First-principles data

According to DFT-r2SCAN, antifluorite magnesium methanide has a density of 2.53 g/cm³, an energy above competing phases of 161 meV/atom and a cohesive energy of 3.52 eV/atom. Experimentally, it has a density of 2.503 g/cm³ (cubic).

At the vdW-DF3-opt2 level, PbPtSe (P2_13) shows a density of 11.92 g/cm³ and an energy above competing phases of 21 meV/atom.

According to DFT-r2SCAN, monocalcium silicate (CaSiO3) (P2_1/c) has a density of 3.15 g/cm³, an energy above competing phases of 30 meV/atom and a cohesive energy of 6.30 eV/atom. Experiment gives CaSiO3 (wollastonite 1A, P-1) a density of 2.9 g/cm³ (X-ray density).

At the r2SCAN+rVV10 level, Ba3BiO (Pm-3m) shows a density of 6.68 g/cm³.

According to DFT-r2SCAN, CuAu3 (Pm-3m) has a density of 16.85 g/cm³, an energy above competing phases of 13 meV/atom, a cohesive energy of 3.56 eV/atom and a states at Fermi level of 0.27 per eV per atom.

According to r2SCAN+rVV10, In2BiSe (P2_1/c) has a density of 6.66 g/cm³, an energy above competing phases of 142 meV/atom and a cohesive energy of 2.84 eV/atom.

At the DFT-r2SCAN level, CuAsTe (Pnma) shows a density of 5.96 g/cm³, an energy above competing phases of -5 meV/atom, a cohesive energy of 3.08 eV/atom and a states at Fermi level of 0.18 per eV per atom.

According to DFT-r2SCAN, ordered Sn0.5Ge0.5O2 (I4_1md) has a density of 6.60 g/cm³, an energy above competing phases of 50 meV/atom and a cohesive energy of 4.88 eV/atom.

At the DFT-r2SCAN level, Er2Ni2Sn (P4/mbm) shows a density of 9.99 g/cm³, an energy above competing phases of 17 meV/atom and a states at Fermi level of 0.54 per eV per atom.

According to DFT-HSE06, Ta3O2 (Aem2) has a density of 13.46 g/cm³ and an energy above competing phases of 68 meV/atom.

According to r2SCAN+rVV10, ordered Ga0.5Al0.5N (P3m1) has a density of 4.77 g/cm³, an energy above competing phases of 8 meV/atom and a cohesive energy of 5.28 eV/atom.

According to r2SCAN+rVV10, defect chalcopyrite cadmium indium telluride has a density of 5.73 g/cm³, an energy above competing phases of -18 meV/atom and a cohesive energy of 2.85 eV/atom. Experiment gives it a density of 5.9 g/cm³ (defect chalcopyrite).